First-principles data

At the rev-vdW-DF2 level, germanium monosulfide (No. 186) (remark: without LO-TO splitting) shows a highest-frequency Γ mode without LO–TO splitting of 330 cm-1.